V2Mn3CoSi2 (space group R3m), (11-20) surface, 9.9 Å film by DFT-r2SCAN (remark: doubtful) → surface energy per unit area 2.43 J m-2
orthorhombic BaCaPb(001) slab (space group Pnma), film thickness 9.6 Å by PET-OMat-S (machine-learned potential) → surface energy per unit area 0.42 J m-2
wolframite-type GaTaO4(001) slab, film thickness 7.4 Å by DFT-r2SCAN → surface energy per unit area 1.65 J m-2
rhombohedral CdInAsS(11-20) slab (space group R3m), film thickness 8.5 Å by DFT-HSE06 → surface energy per unit area 0.43 J m-2
orthorhombic MnAlGe(100) slab (space group Pnma), film thickness 12.4 Å by DFT-PBEsol (remark: doubtful) → surface energy per unit area 2.16 J m-2
Y2RhSn (space group P21/m), (010) surface, 5.8 Å film by PET-MAD-S 1.6 (machine-learned potential) → surface energy per unit area 1.28 J m-2
monoclinic Bi3SbTe6(010) slab (space group P21/m), film thickness 8.6 Å by DFT (LDA) (remark: doubtful: it includes the strain energy of another functional's geometry) → surface energy per unit area 0.34 J m-2
Ca2Al3 (space group Fdd2), (100) surface, 7.6 Å film by DFT-HSE06 (remark: doubtful: it includes the strain energy of another functional's geometry) → surface energy per unit area 0.84 J m-2
tetragonal Ta6CrRu(100) slab (space group I4/mmm), film thickness 4.5 Å by vdW-DF-cx (remark: doubtful: it includes the strain energy of another functional's geometry) → surface energy per unit area 3.15 J m-2
TaRu (space group Cmmm), (100) surface, 12.2 Å film by DFT-r2SCAN → surface energy per unit area 3.20 J m-2
monoclinic W3GaAl3Ge2(001) slab (space group C2), film thickness 20.0 Å by optPBE-vdW (remark: doubtful: it includes the strain energy of another functional's geometry) → surface energy per unit area 1.94 J m-2
LiSeAsS (space group Cm), (010) surface, 10.6 Å film by DFT-r2SCAN → surface energy per unit area 0.14 J m-2
Hf2CN4 (space group P-3m1), (11-20) surface, 8.8 Å film by DFT-PBEsol → surface energy per unit area 1.45 J m-2
cubic Ni(110) slab (space group Fm-3m), film thickness 7.3 Å by MACE-MPA-0 (machine-learned potential) → surface energy per unit area 3.20 J m-2 [experiment: Ni (Fm-3m): mean surface energy = 2.3 J/m²]
orthorhombic Bi2S2Se(010) slab (space group Immm), film thickness 5.5 Å by TM (remark: doubtful: it includes the strain energy of another functional's geometry) → surface energy per unit area 0.18 J m-2
orthorhombic Fe4PtNi(110) slab (space group Pmmm), film thickness 4.2 Å by DFT-PBEsol (remark: doubtful) → surface energy per unit area 2.22 J m-2
tetragonal TiTa2NbC4(100) slab (space group I-4m2), film thickness 11.0 Å by rev-vdW-DF2 (remark: doubtful: it includes the strain energy of another functional's geometry) → surface energy per unit area 2.07 J m-2
orthorhombic Au8Ag3In2(110) slab (space group Cmmm), film thickness 14.0 Å by DFT-HSE06 (remark: doubtful: it includes the strain energy of another functional's geometry) → surface energy per unit area 0.73 J m-2
tetragonal HfCuSiAs(100) slab (space group P4/nmm), film thickness 7.2 Å by optB86b-vdW (remark: doubtful: it includes the strain energy of another functional's geometry) → surface energy per unit area 1.89 J m-2
monoclinic BaCaZn(010) slab (space group C2/m), film thickness 6.7 Å by DFT-r2SCAN → surface energy per unit area 0.45 J m-2
tetragonal Sc4NiCu3(110) slab (space group P4/mmm), film thickness 4.5 Å by PET-OMat-S (machine-learned potential) → surface energy per unit area 1.09 J m-2
Ti2Nb2CN3 (space group C2/m), (010) surface, 6.1 Å film by DFT-HSE06 (remark: doubtful: it includes the strain energy of another functional's geometry) → surface energy per unit area 2.88 J m-2
orthorhombic Nb3WMo2(001) slab (space group Imma), film thickness 13.6 Å by r2SCAN+SOC (remark: doubtful: it includes the strain energy of another functional's geometry) → surface energy per unit area 2.86 J m-2
monoclinic Au4Cu2Zn3(010) slab (space group C2/m), film thickness 5.7 Å by HISS (remark: doubtful: it includes the strain energy of another functional's geometry) → surface energy per unit area 1.22 J m-2